Calculations on the Pd(111)/Pca2_1-HfO₂(111)/Pd(111) junction in short circuit (6 cation planes thick, fcc Pd strained to fit the film, abrupt single-domain model, P relative to cubic fluorite, planes numbered from the interface P points away from) with r²SCAN+rVV10 (remark: not checked against measurements) yield a LDOS at EF (cation plane 1) of 0.037 per eV per cation, a LDOS at EF (cation plane 2) of 0.0023 per eV per cation, a LDOS at EF (cation plane 3) of 0.00013 per eV per cation, a LDOS at EF (cation plane 4) of 0.00014 per eV per cation, a LDOS at EF (cation plane 5) of 0.0027 per eV per cation and a LDOS at EF (cation plane 6) of 0.039 per eV per cation.
Calculations on Au on Si's site in 3C-SiC (space group F-43m) (3C polytype, charge +1, spin 1, about C1 symmetry, nucleus: Au with 4 C at 2.10 to 2.12 Å, part of the defect, 2.12 Å from the atom with the most spin) with r²SCAN on HSE06 geometries (remark: the ground state is unsure) yield an atomic spin population (Voronoi partitioning) of 0.364 electrons.
Calculations on Cd on Ga's site next to Sc on Ga's site in wurtzite GaN (space group P63mc) (charge 0, spin 1/2, about Cs symmetry, nucleus: Ga with 4 N at 1.94 to 1.95 Å, 4.37 Å from the atom with the most spin, mean of 2 alike) with hybrid DFT (HSE06) yield a ⁶⁹Ga quadrupole coupling constant of 2.52 MHz, a ηQ of 0.87, an atomic spin population (Voronoi partitioning) of 0.000 electrons, a s-projected spin magnetization within the atom's PAW sphere of -0.001 electrons and a d contribution to the site's PAW-sphere spin magnetisation of 0.001 electrons.
With LAK on r²SCAN geometries, we obtain for a Ga atom (bonded to 5 O at 1.86 to 2.18 Å) in In-Ga-O in the amorphous phase (In:Ga at. ratio 2:1) (melt-quench model no. 3, without defects) (remark: such values missed their lab check; a learned potential made the glass) a ⁷¹Ga quadrupolar coupling constant C_Q of 15.5 MHz.
With TASK on r²SCAN+rVV10 geometries, we obtain for a short-circuited Mo(110)/wurtzite Al₀.₆₇Sc₀.₃₃N(0001)/Mo(110) capacitor (8 cation planes thick, ordered alloy with zigzag chains of the rarer cation, bcc Mo strained to fit the film, single domain, with Y in place of all the outermost cations at its top interface, polarized toward the top interface) (remark: not checked against measurements; an interface reacted) a top-interface n-type SBH change from its stoichiometric value of 0.43 eV.
Calculations on a surface O atom (bonded to 4 Ga; 1.6 Å below the adsorbate-free surface's top heavy atom) beside reacted AlMe3 (split into C2H6Al (on Ga and O) and CH3 (on Ga)) on bare (010) face of beta-Ga₂O₃ (coverage 0.73 × 10¹⁴ cm⁻²) with HSE06 ΔSCF on r²SCAN+rVV10 geometries (remark: its lab check passed, but had no case like this; the surface is metastable, as it has a lower form; other products may be lower) yield a binding energy Eb of the oxygen 1s level with respect to the vacuum level of the surface without adsorbates (calibrated to one measured line) of 536.82 eV and an O 1s core-level shift with respect to the substrate line of 0.53 eV.
Calculations on an O atom (in C4H10AlO3; bonded to H and O; donating an H bond to O) of the adsorbed product of the step O-AlEt2* + O3 → O-AlEt(CH2CH2-OOOH)* (earlier: AlEt3 monomer binds at O-H and loses Et as C2H6) on SiO₂(101) (α-cristobalite, single SiOH: 4.9 nm⁻²) (coverage 0.61 × 10¹⁴ cm⁻²) with PBEsol ΔSCF on r²SCAN+rVV10 geometries (remark: not checked against measurements; the product may have lower forms; less sure, as electrons probably drifted into a level that the hole pulls down) yield an O 1s binding energy minus that of O bonded to O in gaseous O₃ of -2.91 eV.
With r²SCAN+rVV10, we obtain for a shorted metal-ferroelectric-metal structure of Pca2_1 Hf₀.₅Zr₀.₅O₂(001) with Ti-terminated TiN(111) as top and bottom electrodes (8 cation planes thick, ordered alloy, rock-salt TiN strained to fit the film, abrupt single-domain model, polarization counted from cubic fluorite, with W in place of all the outermost cations and 1 O added for each outermost cation at its top interface, polarized toward the top interface, planes counted from the interface that the polarization points away from) (remark: not checked against measurements) a mean Bader charge per cation in cation plane 7 of 2.63 e and a mean Bader charge per cation in cation plane 8 of 1.75 e.